Calculated properties

Task: estimate the r²SCAN+rVV10 result for IrSCl in P3m1.
Answer: ab-plane effective electron mass 1.6 m₀ and conduction-band effective mass along c 1.2 m₀

Task: estimate the r²SCAN+U result for Ni2MnO2(BO3) in Pbam.
Answer: conduction-band effective mass along c 1.2 m₀ and me*[100] 5.5 m₀

Q: What does r²SCAN+rVV10 give for C₁₁H₁₃FO₄ in No. 5?
A: The electron effective mass along [010] is 2.8 m₀ and the me*[100] is 12 m₀.

Task: estimate the r²SCAN result for TlPt₂S₃ in No. 164.
Answer: ab-plane effective electron mass 0.49 m₀ and conduction-band effective mass along c 0.45 m₀

Q: What does r²SCAN+U+rVV10 give for MnBr₂ in No. 164?
A: The ab-plane effective electron mass is 1.0 m₀.

Q: What does r²SCAN give for (H₃O)LiSO₄ in No. 33?
A: The electron effective mass along [010] is 0.58 m₀, the me*[100] is 0.59 m₀ and the conduction-band effective mass along c is 0.61 m₀.

Task: estimate the r²SCAN result for Bi2MgTiO6 in P21/c.
Answer: effective electron mass at 4° to the c direction 0.66 m₀, electron effective mass along [010] 0.98 m₀ and mn* at 4° to the bc-plane normal 1.5 m₀

Task: estimate the r²SCAN+rVV10 result for CsInAl₂Br₈ in No. 148.
Answer: ab-plane effective electron mass 0.46 m₀ and conduction-band effective mass along c 0.73 m₀

Q: What does r²SCAN+rVV10 give for Cu4Ge3SiO12 in Pmm2?
A: The me*[100] is 1.5 m₀ and the conduction-band effective mass along c is 19 m₀.

Q: What does r²SCAN give for CeTi₂O₆ in No. 15?
A: The electron effective mass me* at 2° to [101̄] is 39 m₀.

Task: estimate the r²SCAN+rVV10 result for KInSe₂ in No. 15.
Answer: conduction-band effective mass along the bc-plane normal 0.23 m₀, electron effective mass along [010] 0.23 m₀ and conduction-band effective mass along c 0.32 m₀

Q: What does r²SCAN give for CaZrO₃ in No. 148?
A: The ab-plane effective electron mass is 2.0 m₀ and the conduction-band effective mass along c is 8.0 m₀.

Q: What does r²SCAN+U give for CrSO₄ in No. 63?
A: The me*[100] is 1.1 m₀, the electron effective mass along [010] is 1.3 m₀ and the conduction-band effective mass along c is 1.4 m₀.

Q: What does r²SCAN+rVV10 give for Sm2Te3 in Pnma?
A: The electron effective mass along [010] is 0.36 m₀, the conduction-band effective mass along c is 0.37 m₀ and the me*[100] is 0.42 m₀.

Q: What does r²SCAN give for Na₂HgPdF₈ in No. 10?
A: The electron effective mass along [010] is 3.9 m₀, the electron effective mass me* at 3° to [101̄] is 12 m₀ and the electron effective mass me* at 3° to [101] is 39 m₀.

Q: What does r²SCAN+U give for Ca₂FeNb₂O₈ in No. 15?
A: The effective electron mass at 2° to the c direction is 3.0 m₀, the mn* at 2° to the bc-plane normal is 11 m₀ and the electron effective mass along [010] is 12 m₀.

Q: What does r²SCAN give for GaO in No. 71?
A: The conduction-band effective mass along c is 0.24 m₀, the electron effective mass along [010] is 0.34 m₀ and the me*[100] is 0.36 m₀.

Q: What does r²SCAN give for NaEuBO3 in C2/m?
A: The electron effective mass at 22° from c* is 0.40 m₀, the electron effective mass along [010] is 0.79 m₀ and the electron effective mass me* at 8° to [101̄] is 0.87 m₀.

Q: What does r²SCAN+rVV10 give for KCuThSe₂S in No. 63?
A: The me*[100] is 0.55 m₀, the electron effective mass along [010] is 0.94 m₀ and the conduction-band effective mass along c is 1.6 m₀.

Q: What does r²SCAN give for RbAlH₂ in No. 62?
A: The electron effective mass along [010] is 0.11 m₀, the conduction-band effective mass along c is 0.95 m₀ and the me*[100] is 1.5 m₀.

Q: What does r²SCAN give for Li₂SbBS₄ in No. 31?
A: The electron effective mass along [010] is 0.31 m₀, the conduction-band effective mass along c is 0.59 m₀ and the me*[100] is 0.67 m₀.

Q: What does r²SCAN+rVV10 give for Pb₂RuO₅ in No. 107?
A: The ab-plane effective electron mass is 4.9 m₀ and the conduction-band effective mass along c is 4.2 m₀.

Task: estimate the r²SCAN+rVV10 result for Rb₂SmHoTe₄ in No. 10.
Answer: electron effective mass along [010] 0.42 m₀, me*[100] 0.46 m₀ and effective mass of electrons along the ab-plane normal 0.75 m₀

Q: What does r²SCAN give for Ba₂HfP₂N₆ in No. 166?
A: The ab-plane effective electron mass is 0.50 m₀ and the conduction-band effective mass along c is 1.5 m₀.